Calculated properties

tantalum oxyphosphate [Pna2_1, orthorhombic]; DD-r2SCANH with spin-orbit coupling; calculated band gap 6.11 eV
ScIrSn [Pnma, orthorhombic]; DFT (r2SCAN); spin polarisation of the current, negative for the minority spin 0.0 %; lowest plasma frequency of any direction 0.89 eV; highest plasma frequency of any direction 0.98 eV; resistivity times mean free path 122.8 10⁻¹⁶ Ω m²; resistivity times mean free path, along the best axis 101.2 10⁻¹⁶ Ω m²; resistivity times mean free path, along the worst axis 178.6 10⁻¹⁶ Ω m²
Y3Sc2Ge3 [P6_3/mcm, hexagonal]; DFT (r2SCAN); density 5.19 g/cm³; energy above competing phases 2 meV/atom; cohesive energy 4.93 eV/atom; states at Fermi level 0.48 per eV per atom
half-Heusler ZrRhSb; r2SCAN+rVV10; lowest optical vibration at Γ 187 cm⁻¹; highest vibration at Γ, with the longitudinal shift 250 cm⁻¹; mean frequency of the polar vibrations 208 cm⁻¹